Calculated properties

BEEF-vdW on rescaled rev-vdW-DF2 geometries predicts that subsurface Cl interstitial at the Si-terminated TaSi2(10-12) surface (most stable subsurface site within 2.15 Å of the surface, 1.0 Cl per nm²) (remark: the same calculation in rev-vdW-DF2 missed its lab check on pure metals; a host atom moved far off its site; metastable, as a structure with a displaced host atom lies over 1 eV lower; reference state: a host atom moved far off its site) has an energy relative to adsorbed Cl of 6.98 eV.